First-principles data

r²SCAN+D3(BJ) predicts that VS2 (space group R3m) (ε = -3.6% along [1-100], all other strain components zero) has a mean distance to the nearest neighbour of 2.318 Å, a shortest distance from S to its first shell of neighbours of 2.317 Å and a longest distance from S to its first shell of neighbours of 2.343 Å.